Relaxed structures from a DFT study of N2O adsorbed on Mo(110) precovered with 2.3 (EtCp) per nm²

They can include metastable forms and reference structures, such as a clean host or a free molecule. Learned potentials proposed many of the starting structures, and made any amorphous part.

A slab (C28H36Mo100N2O), relaxed in rev-vdW-DF2 with the first 50 atoms held:
167
Lattice="13.6343 0 0 -4.5448 12.8545 0 0 0 27.5" pbc="T T F"
Mo 0 0 6
Mo 2.727 0 6
Mo 5.454 0 6
Mo 8.181 0 6
Mo 10.907 0 6
Mo -0.909 2.571 6
Mo 1.818 2.571 6
Mo 4.545 2.571 6
Mo 7.272 2.571 6
Mo 9.998 2.571 6
Mo -1.818 5.142 6
Mo 0.909 5.142 6
Mo 3.636 5.142 6
Mo 6.363 5.142 6
Mo 9.089 5.142 6
Mo -2.727 7.713 6
Mo 0 7.713 6
Mo 2.727 7.713 6
Mo 5.454 7.713 6
Mo 8.181 7.713 6
Mo -3.636 10.284 6
Mo -0.909 10.284 6
Mo 1.818 10.284 6
Mo 4.545 10.284 6
Mo 7.272 10.284 6
Mo 0.909 1.286 8.226
Mo 3.636 1.286 8.226
Mo 6.363 1.286 8.226
Mo 9.089 1.286 8.226
Mo 11.816 1.286 8.226
Mo 0 3.856 8.226
Mo 2.727 3.856 8.226
Mo 5.454 3.856 8.226
Mo 8.181 3.856 8.226
Mo 10.907 3.856 8.226
Mo -0.909 6.427 8.226
Mo 1.818 6.427 8.226
Mo 4.545 6.427 8.226
Mo 7.272 6.427 8.226
Mo 9.999 6.427 8.226
Mo -1.818 8.998 8.226
Mo 0.909 8.998 8.226
Mo 3.636 8.998 8.226
Mo 6.363 8.998 8.226
Mo 9.089 8.998 8.226
Mo -2.727 11.569 8.226
Mo 0 11.569 8.226
Mo 2.727 11.569 8.226
Mo 5.454 11.569 8.226
Mo 8.181 11.569 8.226
Mo 0.008 0.009 10.424
Mo 5.475 0.015 10.444
Mo 4.523 2.568 10.448
Mo 9.991 2.564 10.44
Mo 3.639 5.112 10.443
Mo -1.806 5.164 10.443
Mo 0.021 7.722 10.424
Mo 5.459 7.706 10.408
Mo -0.916 10.272 10.441
Mo 7.259 10.264 10.447
Mo 8.202 -0.001 10.457
Mo 1.81 2.561 10.469
Mo 7.254 2.603 10.452
Mo 12.71 2.584 10.477
Mo 0.924 5.142 10.456
Mo 9.112 5.127 10.477
Mo 6.36 5.16 10.464
Mo 2.741 7.698 10.46
Mo 8.196 7.691 10.469
Mo 10.899 7.73 10.466
Mo 1.802 10.294 10.455
Mo 4.522 10.286 10.461
Mo 9.975 10.295 10.473
Mo -1.804 12.834 10.471
Mo 6.384 12.839 10.472
Mo 9.114 1.267 12.54
Mo 11.826 1.283 12.541
Mo 0.921 8.945 12.534
Mo -1.835 9.005 12.544
Mo -2.74 11.566 12.539
Mo 6.343 1.238 12.611
Mo 0.926 1.298 12.553
Mo 8.174 3.809 12.571
Mo -0.898 6.4 12.601
Mo 1.829 6.398 12.59
Mo 7.285 6.373 12.59
Mo 4.561 6.511 12.644
Mo 3.6 9.028 12.569
Mo 6.375 9.036 12.588
Mo 3.678 1.229 12.677
Mo 5.468 3.848 12.721
Mo 10.884 3.83 12.734
Mo -0.021 3.884 12.711
Mo 2.766 3.89 12.661
Mo 10.04 6.432 12.724
Mo 9.039 8.971 12.717
Mo -0.016 11.506 12.701
Mo 5.468 11.532 12.718
Mo 2.725 11.598 12.712
Mo 8.218 11.606 12.714
C 3.301 5.425 14.525
C 6.454 0.086 14.635
C 5.207 0.932 14.644
C 3.923 4.04 14.65
C -0.753 5.273 14.644
C 5.657 5.643 14.562
C -1.961 6.175 14.64
C 7.469 9.275 14.633
C 6.251 10.169 14.629
C -1.277 3.883 14.729
C 10.491 5.28 14.74
C 8.64 10.182 14.733
C 1.44 11.531 14.714
C 6.761 11.561 14.73
C -0.48 12.848 14.728
C 5.385 4.212 14.823
C 4.403 6.422 14.759
C 10.911 3.899 14.95
H 6.607 6.07 14.944
C -0.003 11.486 14.913
C 8.204 11.556 14.93
H 8.265 2.848 15.006
H 3.272 9.04 15.042
H 2.375 5.629 15.086
H 3.1 0.29 15.154
H -0.686 3.079 15.184
H 3.424 3.261 15.238
H 9.543 5.629 15.166
H -1.924 7.087 15.246
H 9.592 9.853 15.168
H 2.058 10.741 15.152
H 6.16 12.365 15.17
H 7.29 0.407 15.266
H 5.203 1.817 15.282
H 0.094 5.565 15.274
H 7.445 8.375 15.256
H 5.4 9.879 15.25
H -0.289 9.459 15.543
H -1.766 10.421 15.505
H 13.13 0.706 15.587
H 5.963 3.646 15.559
H -3.629 12.52 15.575
H 10.533 1.913 15.657
H 2.204 7.877 15.848
C -0.695 10.461 15.775
C 8.928 12.536 15.818
C 10.245 2.948 15.918
C 4.335 7.365 15.937
C 3.188 8.366 15.921
C 8.728 3.058 15.996
H 5.294 7.904 16.004
H 8.406 4.06 16.318
H 8.314 2.329 16.71
H 3.194 8.997 16.825
H 10.661 3.144 16.928
H 4.268 6.755 16.862
C -0.542 10.76 17.274
C 8.724 12.232 17.309
H -0.973 11.741 17.525
H 0.519 10.774 17.565
H 9.091 11.224 17.558
H 7.657 12.276 17.577
H 0.176 0.103 17.936
H -1.054 9.997 17.881
N -0.167 2.711 19.254
N 12.411 3.003 19.549
O 11.303 3.311 19.854

A slab (C28H36Mo100), relaxed in rev-vdW-DF2 with the first 50 atoms held:
164
Lattice="13.6343 0 0 -4.5448 12.8545 0 0 0 25" pbc="T T F"
Mo 0 0 6
Mo 2.727 0 6
Mo 5.454 0 6
Mo 8.181 0 6
Mo 10.907 0 6
Mo -0.909 2.571 6
Mo 1.818 2.571 6
Mo 4.545 2.571 6
Mo 7.272 2.571 6
Mo 9.998 2.571 6
Mo -1.818 5.142 6
Mo 0.909 5.142 6
Mo 3.636 5.142 6
Mo 6.363 5.142 6
Mo 9.089 5.142 6
Mo -2.727 7.713 6
Mo 0 7.713 6
Mo 2.727 7.713 6
Mo 5.454 7.713 6
Mo 8.181 7.713 6
Mo -3.636 10.284 6
Mo -0.909 10.284 6
Mo 1.818 10.284 6
Mo 4.545 10.284 6
Mo 7.272 10.284 6
Mo 0.909 1.286 8.226
Mo 3.636 1.286 8.226
Mo 6.363 1.286 8.226
Mo 9.089 1.286 8.226
Mo 11.816 1.286 8.226
Mo 0 3.856 8.226
Mo 2.727 3.856 8.226
Mo 5.454 3.856 8.226
Mo 8.181 3.856 8.226
Mo 10.907 3.856 8.226
Mo -0.909 6.427 8.226
Mo 1.818 6.427 8.226
Mo 4.545 6.427 8.226
Mo 7.272 6.427 8.226
Mo 9.999 6.427 8.226
Mo -1.818 8.998 8.226
Mo 0.909 8.998 8.226
Mo 3.636 8.998 8.226
Mo 6.363 8.998 8.226
Mo 9.089 8.998 8.226
Mo -2.727 11.569 8.226
Mo 0 11.569 8.226
Mo 2.727 11.569 8.226
Mo 5.454 11.569 8.226
Mo 8.181 11.569 8.226
Mo 1.811 2.561 10.446
Mo 7.288 2.555 10.422
Mo 9.986 2.59 10.446
Mo 12.723 2.562 10.449
Mo 9.108 5.147 10.444
Mo 3.644 5.152 10.433
Mo 5.449 7.701 10.443
Mo -0.893 10.271 10.423
Mo 7.282 10.3 10.447
Mo -4.544 12.852 10.379
Mo 5.44 0.012 10.454
Mo 10.904 0.016 10.455
Mo 4.554 2.571 10.484
Mo -1.797 5.132 10.475
Mo 0.927 5.131 10.464
Mo 6.397 5.128 10.48
Mo -0.024 7.72 10.463
Mo 2.709 7.725 10.464
Mo 8.161 7.712 10.479
Mo 10.891 7.715 10.466
Mo -3.619 10.266 10.465
Mo 1.812 10.306 10.457
Mo 4.566 10.27 10.454
Mo -1.804 12.839 10.454
Mo 3.628 12.841 10.47
Mo 11.804 1.311 12.543
Mo 2.758 11.52 12.537
Mo -2.74 11.559 12.516
Mo 0.921 1.297 12.579
Mo 10.944 3.838 12.557
Mo 5.449 3.889 12.558
Mo -0.884 6.415 12.555
Mo 1.813 6.447 12.562
Mo 4.553 6.422 12.561
Mo 7.284 6.39 12.578
Mo 10.009 6.423 12.578
Mo 3.603 8.984 12.562
Mo 8.168 11.551 12.595
Mo 3.585 1.29 12.676
Mo 6.385 1.299 12.71
Mo 9.111 1.274 12.657
Mo 0.023 3.795 12.735
Mo 8.199 3.846 12.738
Mo 2.754 3.898 12.708
Mo 0.908 8.994 12.696
Mo 6.331 8.956 12.706
Mo 9.058 9.032 12.694
Mo 0 11.565 12.697
Mo 5.513 11.554 12.7
Mo -1.825 9.002 12.783
C 1.984 1.511 14.619
C 0.765 2.408 14.64
C 6.541 3.045 14.579
C 8.284 10.432 14.621
C -1.674 10.789 14.577
C 3.154 2.418 14.73
C 8.774 2.401 14.722
C 7.811 9.034 14.748
C 5.902 10.377 14.727
C 7.058 11.321 14.652
C 7.929 1.188 14.763
C 6.527 1.585 14.842
C 1.25 3.801 14.824
C -0.217 8.99 14.751
C 0.577 10.24 14.777
C -0.336 11.377 14.828
C 7.903 3.593 14.85
H 5.672 3.661 14.888
C 2.69 3.769 14.949
C 6.378 9.026 14.938
C -1.66 9.329 14.897
H -2.563 11.371 14.882
H 7.366 6.332 15.035
H 4.936 10.68 15.149
H 8.274 0.256 15.216
H 1.96 0.614 15.246
H -0.094 2.08 15.236
H 4.1 2.087 15.163
H 9.761 2.417 15.194
H -0.567 4.933 15.19
H 0.165 8.084 15.229
H 8.433 8.24 15.169
H 1.571 10.281 15.227
H 9.124 10.758 15.242
H 10.507 6.907 15.301
H 12.56 0.223 15.427
H 10.798 0.32 15.412
H 3.265 4.55 15.447
H 5.817 8.239 15.437
H 5.824 1.082 15.509
H 0.939 5.815 15.483
H -0.17 12.235 15.483
C 0.455 4.827 15.606
C 7.098 12.495 15.624
H 9.22 4.867 15.944
C 8.162 4.556 15.989
C 7.264 5.782 15.996
H 6.2 5.521 16.106
C -2.425 8.808 16.098
H 10.213 9.275 16.121
H -1.595 6.789 16.184
C -2.573 7.293 16.178
H 7.532 6.478 16.806
H 8.033 4.012 16.949
H -1.905 9.165 17.012
C 0.359 4.459 17.094
H 10.522 6.993 17.09
C 7.062 12.066 17.096
H -0.167 3.502 17.232
H 7.912 11.409 17.339
H 6.138 11.513 17.326
H 1.361 4.36 17.538
H -0.193 5.231 17.651
H 11.653 0.086 17.762
